Computed values

[PBEsol] TiCoCu in I4mm, +2.4% biaxial strain parallel to (001), zero out-of-plane strain (remark: doubtful): energy relative to the unstrained structure = 15.85 meV atom⁻¹
[PET-MAD-S 1.6 (machine-learned potential)] monoclinic Ba₂BiTaO₆, [100] axis strained uniaxially by +2%: energy relative to the unstrained structure = 3.081 meV atom⁻¹, uniaxial tensile stress (negative in compression) = 3.120 GPa
[PBEsol] Sn₄Se₃Te in Cmmm, +2.4% biaxial strain parallel to (010), zero out-of-plane strain: energy relative to the unstrained structure = 13.57 meV atom⁻¹, avg. in-plane stress (+ = tension) = 3.109 GPa
[PET-OMat-S+D3(BJ) (machine-learned potential)] C₅H₁₃N₃O₃ in P1̄, (001)-plane biaxial strain: -2%: energy relative to the unstrained structure = 1.061 meV atom⁻¹, avg. in-plane stress (+ = tension) = -0.903 GPa
[MACE-MPA-0 (machine-learned potential)] wurtzite BeO in P63mc, +3.6% shear strain between [11-20] and [1-100]: energy relative to the unstrained structure = 3.731 meV atom⁻¹, shearing stress (τ) = 4.721 GPa
[rigid-ion Morse (force field)] tetragonal strontium titanate in I4/mcm, (110)-plane biaxial strain: +0.75% (remark: doubtful): energy relative to the unstrained structure = 1.059 meV atom⁻¹, avg. in-plane stress (+ = tension) = 1.861 GPa
[MACE-MPA-0 (machine-learned potential)] Sr₄CrFeO₆ in C2/m, [001] axis strained uniaxially by -1.6%: energy relative to the unstrained structure = 1.356 meV atom⁻¹, uniaxial tensile stress (negative in compression) = -1.632 GPa
[MACE-MPA-0 (machine-learned potential)] antiperovskite Sr₃SnO, (001)-plane biaxial strain: -3%: energy relative to the unstrained structure = 16.79 meV atom⁻¹, avg. in-plane stress (+ = tension) = -3.498 GPa
[PET-OMat-S (machine-learned potential)] Fe₅Al₃ in Cmmm, [001] axis strained uniaxially by -0.75%: energy relative to the unstrained structure = 0.471 meV atom⁻¹, uniaxial tensile stress (negative in compression) = -1.698 GPa
[r2SCAN+D3(BJ)] In₂Ga₄Te₅Se in Cm, (010)-plane biaxial strain: -1.5%: energy relative to the unstrained structure = 2.480 meV atom⁻¹, avg. in-plane stress (+ = tension) = -0.798 GPa
[r²SCAN] Cd₂Ga₂O₅ in R3m, applied [0001]–[112̄0] shear of +3.6%: energy relative to the unstrained structure = 1.031 meV atom⁻¹, shearing stress (τ) = 0.706 GPa
[MACE-MPA-0 (machine-learned potential)] Ta₃VCo₂ in Fmm2, [001] axis strained uniaxially by +1.5%: energy relative to the unstrained structure = 2.040 meV atom⁻¹, uniaxial tensile stress (negative in compression) = 2.883 GPa
[PBEsol] GaSnBi in I4mm, (100)-plane biaxial strain: +1% (remark: doubtful): energy relative to the unstrained structure = 0.905 meV atom⁻¹
[PET-OMat-S (machine-learned potential)] MnFe7 in I4/mmm, +3.6% shear strain between [100] and [001]: energy relative to the unstrained structure = 4.926 meV atom⁻¹, shearing stress (τ) = 3.843 GPa
[PBEsol] MgPbSSe in P6̄m2, (0001)-plane biaxial strain: +1.6%: energy relative to the unstrained structure = 3.722 meV atom⁻¹, avg. in-plane stress (+ = tension) = 1.634 GPa
[SevenNet-0 (machine-learned potential)] CdMnTe2 in Cm, +1% biaxial strain in the (001) plane: energy relative to the unstrained structure = 1.078 meV atom⁻¹, avg. in-plane stress (+ = tension) = 0.514 GPa